When gas-phase NH₂⁺ formation via e⁻ + TaF₃(NH₂) → TaF₃ + NH₂⁺ + 2e⁻ is calculated with B2GP-PLYP-D3(BJ)//ωB97X-D3(BJ) (remark: not checked against measurements), the thermochemical onset at 0 K is 14.80 eV.
When the aqueous cleavage of the Si-Si bond of SiH2F-SiH3 (a cluster model of silicon) by water (3 further explicit waters, in pure water, associative path) is calculated with DLPNO-CCSD(T)/CBS//B3LYP-D4 plus ωB97M-V/SMD solvation (remark: this method missed its lab check; the vibrations don't confirm a saddle), the Gibbs energy change from the separated reactants to transition state 2 (Si–Si bond scission) at 25 °C is 107.2 kJ/mol.
We ran r2SCAN+rVV10 on Br₂ on clean RuAl(110) (coverage 1.00 per nm², reacted: split into 2 × Br (on Ru), 1 Br-Br bond opened) and found that its Bader net charge of the original adsorbate is -0.87 e and its change in work function on adsorption (ΔΦ) is 0.06 eV.
We ran CCSD(T)//ωB97X-D3(BJ) on the gas-phase dissociation GeCp(OH) → Ge(OH) + Cp (remark: not checked against measurements) and found that its bond dissociation energy (BDE) at 0 K is 2.84 eV.
When the gas-phase dissociative ionization e⁻ + HfMeF3 → HfF3 + CH3⁺ + 2 e⁻ is calculated with PBE0-D3(BJ)//ωB97X-D3(BJ) (remark: not checked against measurements), the thermochemical onset at 0 K is 13.36 eV.
We ran ωB97M-V//ωB97X-D3(BJ) on gaseous HfCl3(NHtBu) (name: (tert-butylamido)trichlorohafnium) and found that its N(2p) character of the hole left by vertical ionisation is 67 %, its C(2p) character of the hole left by vertical ionisation is 12 %, its Hf(5d) character of the hole left by vertical ionisation is 9 %, its Cl(3p) character of the hole left by vertical ionisation is 7 % and its RMS radius of the orbital vacated by vertical ionization is 1.7 angstrom.
When a vacancy of Hf next to interstitial H in HfZrO4 [Pc] (polar orthorhombic phase, Hf and Zr in alternate (001) planes, charge -3) is calculated with r²SCAN (remark: such values missed their lab check, which had only other elements), the initial-state Zr 3d core-level binding energy shift relative to the pristine crystal for an atom 3.3 Å from the defect center is -0.31 eV, the initial-state Hf 4f core-level binding energy shift relative to the pristine crystal for an atom 3.3 Å from the defect center is -0.30 eV, the initial-state Zr 3d core-level binding energy shift relative to the pristine crystal for an atom 3.4 Å from the defect center is -0.65 eV, the initial-state Zr 3d core-level binding energy shift relative to the pristine crystal for an atom 3.5 Å from the defect center is -0.72 eV, the initial-state Zr 3d core-level binding energy shift relative to the pristine crystal for an atom 3.7 Å from the defect center is -0.71 eV and the initial-state Zr 3d core-level binding energy shift relative to the pristine crystal for an atom 3.8 Å from the defect center is -0.55 eV.
When gaseous RuMe(CO)⁻ (triplet, anion of: carbonyl(methyl)ruthenium) is calculated with r2SCAN-D4//ωB97X-D3(BJ) (remark: a ground state's spin is unsure), the Eel(S = 0) − Eel(S = 1) is 0.03 eV.
When an O atom (bonded to 3 Ga; 2.41 Å from the defect) at an O vacancy holding two H (charge +2; as one H on metal and a hydroxyl; the missing O was bonded to 3 Ga; nearest metals Ga at 1.8 Å, Ga at 1.8 Å, Ga at 2.6 Å, Ga at 3.1 Å and Ga at 3.5 Å) in am-Ga₂O₃ is calculated with r²SCAN (remark: not checked against measurements; a learned potential made the glass; without the cell's charged background, about 0.2 eV higher per unit of positive charge; with the core hole its sign may differ), the O 1s binding energy shift in the initial-state approximation, relative to the O mean in the pristine film is 0.67 eV and the initial-state O 1s core-level shift (CLS) from the same atom's binding energy in the pristine structure is 0.69 eV.
When the reaction Si-O + H2O → Si-OH + H-O of one molecule with one Si-O bond in amorphous SiOCN with 11% H (modelled as Si40O40N18C10H14) (at one 1.68 Å bond picked for a low transition state, with the attacked Si bonded to 2 O and 2 C, and the leaving O to 2 Si at an angle of 133° to the bond) is calculated with r2SCAN on r2SCAN+rVV10 geometries (remark: not checked against measurements; the glass is a bond-switching model), the energy of the pre-reaction complex relative to the gas-phase molecule and the bare glass is -0.09 eV.
When diffusion of the pair of substitutional Al and a vacancy on Ti sites along the Σ13 (510)[001] symmetric tilt grain boundary in rock-salt TiN is calculated with r²SCAN (remark: not checked against measurements), the Em along [001] is 3.43 eV, the Em along [15̄0] is 3.73 eV, the migration barrier along the easiest direction, referenced to bulk is -0.39 eV and the migration barrier in the easiest direction minus the bulk's, plus the segregation energy is -0.98 eV.
When methoxo(methyl)bis(methylcyclopentadienyl)hafnium adsorbed on amorphous WO₃ with 4.1 OH/nm² (model of the native oxide on W) (surface cell area 1.46 nm²) is calculated with r2SCAN+rVV10 (remark: one patch of a glass that a learned potential made), the closest approach of the molecule's O to any surface W atom is 2.05 angstrom, the closest approach of the molecule's Hf to any surface O atom is 2.25 angstrom, the maximum Hf-O bond elongation upon adsorption is 18 % and the net charge of the adsorbed molecule by Bader charge analysis is 0.22 e.